We ran r2SCAN meta-GGA on triclinic Zn₅O₄ in P1 and found that its formation energy is -1.41 eV/atom.

We ran r2SCAN meta-GGA on tetragonal Fe₄Ni₂Pt in P4/mmm and found that its formation energy is 0.03 eV/atom.

We ran r2SCAN meta-GGA on a (132)-oriented surface of orthorhombic Fe₆CoRh₅ in Immm and found that its work function is 4.80 eV.

We ran r2SCAN meta-GGA on a (021)-oriented surface of orthorhombic Ti₄MnInGaAl in Pmmm and found that its surface energy is 1.51 J/m2.

We ran r2SCAN meta-GGA on Co2Rh3Be4 in I4/mmm and found that its formation energy is -0.46 eV/atom.

When cubic TiMnOsAl in F4̄3m (double counting: fixed, bands: pbesol, kelvin: 600) is calculated with PBEsol+DMFT at 600 K with a fixed double counting, the magnetic ions' share of the states at the poorer edge of the gap by DMFT, taken as 0 if there is no gap or a wide band sets it is 0.00 %.

When Y2PtAs2 in P63mc (compare: mixture) is calculated with LDA against the same mixture relaxed again, the energy in LDA above the mixture of its competing phases is 29 meV per atom.

When a (010)-oriented surface of monoclinic Ga₂Se₂S in Cc is calculated with r2SCAN+rVV10, the surface energy is 0.53 J/m2.

When monoclinic BaMnTaN₃ in P2₁/c is calculated with r2SCAN meta-GGA, the formation energy is -1.12 eV/atom.

We ran r2SCAN meta-GGA on the (102) surface of NiPd2Zn in Fm-3m and found that its work function is 4.49 eV.

We ran r2SCAN+rVV10 on Cd2AlSbSe2 in R3m and found that its bulk modulus is 54 GPa.

When triclinic Bi₃S₅ in P1̄ is calculated with r2SCAN+rVV10, the formation energy is -0.41 eV/atom.

We ran r2SCAN meta-GGA on a (112)-oriented surface of tetragonal scandium arsenate in I4₁/a and found that its surface energy is 1.05 J/m2.

We ran HSE06+D3 on HfWO5 in P-1 and found that its volume is 12.0 Å³/atom.

We ran r2SCAN meta-GGA on monoclinic SrCaSi₂F₁₂ in P2 and found that its density is 3.63 g/cm³, its energy above competing phases is 28 meV/atom and its cohesive energy is 5.22 eV/atom.

We ran r2SCAN+rVV10 on monoclinic LaNbF₇ in P2₁ (remark: the magnetic order is undecided) and found that its magnetic moment is 0.00 μB/atom.